DFT results

HSE06 hybrid DFT run on ordered Zr₀.₅Ti₀.₅Ge₀.₅Si₁.₅ (C222₁), neutral vacancy on the Si sublattice (14-fold site), 36-atom simulation cell finished: density of states within about 0.4 eV of the Fermi energy = 0.342 states/eV per atom